Calculated properties

LaPS in Pnma | DFT-HSE06 | theoretical band gap 0.77 eV
K2PtCl6-type rubidium hexachlorohafnate, Sc-on-Hf substitution, 1 in 4 | DFT-r2SCAN (remark: doubtful) | net spin moment of the cell 0.500 μB | largest spin moment on one atom 0.054 μB
BaTa6O16 in Amm2, P-on-O substitution (site 4 of 10), 1 in 32 | DFT-HSE06 | theoretical widest gap near the Fermi level 1.919 eV | theoretical gap between filled and empty levels 1.919 eV | net spin moment of the cell 1 μB | largest spin moment on one atom 0.491 μB
Sc2CuAgO4 in C2/m | DFT-r2SCAN | mean distance from Cu to its 2 nearest neighbours 1.862 Å | mean distance from Ag to its 2 nearest neighbours 2.035 Å
VNi5In in P4/mmm, neutral In-on-V antisite, 28-atom cell, from the pure elements | DFT-r2SCAN | formation energy 1.13 eV
CdZn2Se3 in Cc, (010)-oriented surface, 18.4 Å film | DFT-PBEsol | electron affinity 4.34 eV
Cd4HgS3Se2 in Imm2, (100) surface, 8.4 Å film | DFT-PBEsol | theoretical smallest direct gap 1.285 eV
NiAs-type titanium(II) selenide, (11-20)-oriented surface, 6.7 Å film | v2-sregTM | work function 4.08 eV
In5Sn3 in P4/mmm, Ag-on-In substitution (site 1 of 3), 1 in 20 | PET-MAD-S 1.6 (machine-learned potential) | substitution energy 0.21 eV
WMo3Ru4 in P-6m2, (11-20) surface, 6.9 Å film | AM05 (remark: doubtful) | density of states within about 0.2 eV of the Fermi level 1.171 states/eV per atom
TiAlTa2C4 in P2/m, neutral Ta vacancy (site 2 of 2), 32-atom cell | HSE12s | density of states within about 0.4 eV of the Fermi level 0.167 states/eV per atom
LaGaOSe2 in Pca2_1, neutral Li in an interstitial position, 40-atom cell, from the pure elements | r2SCAN+D3(BJ) | formation energy -0.31 eV
Ra2YMoO6 in Fm-3m, (110)-oriented surface, 8.9 Å film | HISS | density of states within about 0.2 eV of the Fermi level 0.369 states/eV per atom
PtAuAg2 in R-3m, (11-20) surface, 7.0 Å film | DFT-r2SCAN | surface energy 1.29 J/m²
KInSbH in R3m, (11-20)-oriented surface, 9.1 Å film | DFT (LDA) | electron affinity 3.05 eV
BaSr3Ni2Bi2O12 in P-4m2 | vdW-DF2 (remark: doubtful: it includes the strain energy of another functional's geometry) | formation energy -1.90 eV per atom
RbGeVCl6 in P312 | DFT-PBEsol | volume 29.2 Å³ per atom
Ag3Cu2 in I4/mmm, Li-on-Cu substitution, 1 in 10 | MACE-MPA-0 (machine-learned potential) | substitution energy -0.52 eV
TiVFeCo in F-43m, (110)-oriented surface, 8.2 Å film | DFT-r2SCAN (remark: doubtful) | mean distance to the nearest neighbour 2.449 Å | distance between the film's outermost nuclei 6.468 Å | shortest distance between two atoms 2.353 Å
CoRuP2 in P2_1/m, neutral P-on-Co antisite, 32-atom cell | DFT-HSE06 | density of states within about 0.4 eV of the Fermi level 0.192 states/eV per atom
TiRh2Fe in C2/m | DFT-PBEsol | lattice constant a 5.429 Å | lattice constant b 5.432 Å | lattice constant c 3.583 Å | density 9.729 g/cm³ | mean distance to the nearest neighbour 2.626 Å | mean distance from Fe to its 12 nearest neighbours 2.656 Å
Fr2PtH4 in I4/mmm, neutral vacant Pt site, 28-atom cell | DD-RSH-CAM | theoretical gap between filled and empty levels 2.911 eV
MgScZr2 in P4mm, (110)-oriented surface, 4.5 Å film | HSE03 | theoretical band gap 0.00 eV
Ca5InGa2 in Fmmm, neutral Ca-on-Ga antisite, 32-atom cell | DFT-r2SCAN | density of states within about 0.4 eV of the Fermi level 0.698 states/eV per atom
FeCoHfSi2 in I-4m2, Mn-on-Co substitution, 1 in 5 | optPBE-vdW (remark: doubtful: it includes the strain energy of another functional's geometry) | substitution energy 0.67 eV
Au5Sn in R32 | DFT-PBEsol | density of states within about 0.4 eV of the Fermi level 0.271 states/eV per atom
IrPdNi2Si2 in P4mm, neutral Pd-on-Ir antisite, 24-atom cell | DFT (LDA) | density of states within about 0.4 eV of the Fermi level 0.319 states/eV per atom
AuAgCuIn3 in C2/m | DFT-HSE06 | density of states within about 0.4 eV of the Fermi level 0.281 states/eV per atom
Ba3Nb4O12 in Im-3m, Sr-on-Ba substitution, 1 in 6 | r2SCAN+SOC (remark: doubtful) | density of states within about 0.4 eV of the Fermi level 0.178 states/eV per atom
Sc4Ru3Fe in I4/mmm, (100) surface, 6.7 Å film | MACE-MPA-0 (machine-learned potential) | surface energy 1.75 J/m²
Rb2SeF4Br2 in I4/mmm, Ba-on-Rb substitution, 1 in 8 | mBEEF (remark: doubtful) | net spin moment of the cell 0.333 μB | largest spin moment on one atom 0.050 μB
Ti3Ni2Si4 in C2/m, (001)-oriented surface, 13.6 Å film | AM05 (remark: doubtful: it includes the strain energy of another functional's geometry) | surface energy 1.79 J/m²